Computed values

formula & symmetry & case & functional & remark & ¹⁸¹Ta anisotropic hyperfine parameter b (A∥ = a + 2b) [MHz] \\
\hline
monoclinic ZrO2 & P21/c & Ga on Zr's site next to Ta on Zr's site, charge -1, spin 1/2, about C1 symmetry, nucleus: Ta with 7 O at 2.02 to 2.22 Å, part of the defect and with the most spin & PBEsol on HSE06 geometries & transition-metal guests' couplings missed their lab check; the orbital term is left out, and may be large; the isotropic part lacks core polarization & 56.3 \\
ferroelectric orthorhombic HfO$_2$ & - & tantalum replacing hafnium, charge -2, spin 1/2, about C1 symmetry, nucleus: Ta with 6 O at 2.06 to 2.37 Å, part of the defect and with the most spin & HSE06 & transition-metal guests' couplings missed their lab check; this charge is never the stable one; the electron may be partly the host's own; the orbital term is left out, and may be large; the isotropic part lacks core polarization; in a test radical the isotropic part was over 25% off the all-electron value & 46.6 \\